First-principles data

With r2SCAN meta-GGA, we obtain for amorphous In_1Al_1Zn_1O_x (remark: a learned potential made the glass; not checked against measurements; sensitive to soft modes) an ionic part of the static dielectric constant of 7.9.